With RPA+ on HSE06's orbitals, we obtain for H migration by the interstitial mechanism in ZrO2 (tetragonal, charge -1) (remark: this method missed its lab check) an activation energy for 3D migration of 1.14 eV.
Calculations on Al$_7$Au$_3$Dy (10$\bar{1}$1) [No. 167] (terminated by Al over AuAl) with r²SCAN yield an average surface energy of the two slab faces of 1.35 J/m² and an average isotropic surface stress (positive = tensile) of 0.4 N/m.
With r2SCAN+rVV10 with HSE06 band edges, we obtain for interstitial S in orthorhombic GeS2 [Fdd2] (in the growth that favours it most) (remark: further charges may be stable; From another starting structure this defect rearranged the whole cell, so a lower form exists, its energies are upper limits, and its levels may be wrong) an E$_{form}$ (E$_F$ at midgap) of 0.98 eV.
Calculations on the (100) surface of BaPd2Bi2 [P21/m] (ending in Pd over BaPdBi) with r2SCAN+rVV10 yield a WF of 3.77 eV.
With r2SCAN with HSE06 band edges, we obtain for barium at the strontium position in rock-salt strontium oxide (growth conditions giving the lowest defect formation energy) an E$_{form}$ (E$_F$ at midgap) of 0.48 eV.
Calculations on the barium vacancy in barium indate [No. 46] with r2SCAN with HSE06 band edges (remark: further charges may be stable) yield a zero-phonon transition energy for electron capture by the q = -1 defect of 1.55 eV, an E$_{rel}$ (e⁻ capture at q = -1) of 0.84 eV, an average phonon energy for electron capture in charge state -1 of 42 meV, a lower bound to the Huang-Rhys S factor for electron capture at a centre in charge state -1 of 20.1, a classical barrier for nonradiative electron capture in the -1 charge state of 0.15 eV and an emission peak energy for radiative electron capture in charge state -1 of 0.71 eV.
Calculations on the (0001) surface of Sc2In [P63/mmc] (ending in half a plane of Sc over ScIn) with r²SCAN yield a Δz of surface Sc (positive away from the slab center) of -0.20 Å.
Calculations on carbon at the phosphorus position in SnZn$_2$SiP$_4$ [No. 82] with HSE06 yield a (0/-) charge transition level above the VBM of 0.04 eV and a (0/-) charge transition level below the CBM of 1.91 eV.
Calculations on ordered Cd$_{0.5}$Zn$_{0.5}$O (110) [No. 33] (terminated by CdO over CdO, from the bulk band edges) with r²SCAN yield an electron affinity (EA) of 5.09 eV.
Calculations on interstitial H in beta-Ga2Se3 [Cc] with r2SCAN with HSE06 band edges yield a (+/-) charge transition level above the VBM of 1.50 eV and a (+/-) charge transition level below the CBM of 0.60 eV.
Calculations on beta-barium hexafluorozirconate (111) (terminated by F (out of BaF$_2$) over F, BaF (out of BaF$_2$) and Zr) with r²SCAN yield a Δz of surface F (positive away from the slab center) of 0.02 Å.
Calculations on NiMnSrP$_2$ (103) [No. 119] (terminated by Mn over P and, on the other side, terminated by Ni over P) with r²SCAN yield an average surface energy of the two slab faces of 0.76 J/m² and an average isotropic surface stress (positive = tensile) of 0.8 N/m.